Computed values

a-In–Ga–Zn–O with cation ratio In:Ga:Zn = 1:3:6, Ga atom (bonded to 4 O and 1 H; to 4 O without the defect; 1.92 Å from the defect) at interstitial H (charge -1; as H on metal; nearest metals Zn at 1.7 Å, Ga at 1.9 Å, Zn at 2.1 Å, Ga at 2.4 Å and Zn at 2.9 Å) by r2SCAN meta-GGA (remark: such values missed their lab check; a learned potential made the glass; usually not the lowest form at this charge) → quadrupole coupling C_Q of ⁷¹Ga -14.5 MHz, field-gradient asymmetry η 0.53
oxidation of the Si-C bond in Si(OSiH₃)(OH)₂-CH₃ (a low-k organosilicate cluster model) by HO₂⁻ in aqueous solution, extra explicit H2O: 3, etchant: 1 mol/L, reaction type: multistep oxidation by ωB97M-V/C-PCM//B3LYP-D4 (remark: this method missed its lab check; the change with temperature is unreliable; probably too high, as this functional overestimates saddles with a long O-O bond) → log10 of the Eyring rate per bond in s⁻¹ (80 °C, 1 mol/L of etchant) -6.0
borosilicate glass with four B to 15 Si (modelled as Si30B8O72), one triplet O2 molecule, at one cell's lowest site, centred 3.15 Å from the nearest atom of the undisturbed glass, closest contact O to O 3.07 Å, at rest by r²SCAN+rVV10 (remark: the glass is a bond-switching model; the search can miss sites where the gas takes an electron or reacts) → harmonic wavenumber of the guest with the glass held still (highest mode) 1640 cm-1, harmonic wavenumber of the guest with the glass held still (2nd highest mode) 90 cm-1, harmonic wavenumber of the guest with the glass held still (3rd highest mode) 90 cm-1, harmonic wavenumber of the guest with the glass held still (4th highest mode) 70 cm-1, harmonic wavenumber of the guest with the glass held still (5th highest mode) 70 cm-1, harmonic wavenumber of the guest with the glass held still (6th highest mode) 30 cm-1
one Mn atom filling a monovacancy 2.5 Å beneath the Mo(111) surface by BEEF-vdW on rescaled rev-vdW-DF2 geometries (remark: the same calculation in rev-vdW-DF2 missed its lab check on pure metals; its moment differs between functionals, so its structure may too) → substitution energy (Mn taken from a free Mn atom, Mo returned to solid Mo) -2.89 eV, segregation energy (from the like site 5.2 Å deep, negative if this site is favored) -0.15 eV
polar o-phase HfO₂ (Pca2_1) doped with Mg on 3.12% of cation sites, with 1.56% of the O sites vacant for charge compensation and a further 3.12% vacant uncompensated, stress-free, one Hf₃₁MgO₆₁ SQS, monodomain, 1 = long axis, 3 = polarization direction with fluorite as the nonpolar reference by r²SCAN+rVV10 → clamped-ion piezoelectric constant e33 0.57 C/m², internal-strain part of the piezoelectric constant e33 -2.06 C/m², clamped-ion elastic constant C33 436 GPa
uncoated θ-TaN(0001) whose outermost layer is Ta, ordered monolayer of the phosphonic acid C8H19O3P (R-PO(OH)2 → RPO3H* + ½ H2, R = octyl), 3.36 molecules per square nanometre, with 1 in the computational cell by rev-vdW-DF2 (remark: this kind of calculation missed its lab check; such changes were mostly too negative; a packing that reacted further is lower, so the layer may not last) → change in work function on coating -3.03 eV
vapor-phase conversion of YCl₃ and SiH₂Cl₂ into YHCl₂ and SiHCl₃ by exchange of ligands by transition-state theory with Eckart tunneling on ωB97M-V//ωB97X-D3(BJ) (remark: not checked against measurements; in ωB97M-V at 300 °C it's limited by the products' separation, so only an upper bound) → log10 of the reaction probability per collision (100 °C, high-pressure limit) -18.2, log10 of the reaction probability per collision (200 °C, high-pressure limit) -14.2, log10 of the reaction probability per collision (300 °C, high-pressure limit) -11.6, log10 of the reaction probability per collision (400 °C, high-pressure limit) -9.7
an adatom of S on free-standing monolayer 1T-ZrS2 by dielectric-dependent range-separated hybrid r²SCAN (remark: one charge is never the lowest in HSE06 (negative U); such values missed their lab check) → transition level above valence band (0/-1) 2.49 eV, transition level below conduction band (0/-1) 0.37 eV, transition level above valence band (-1/-2) 2.12 eV, transition level below conduction band (-1/-2) 0.74 eV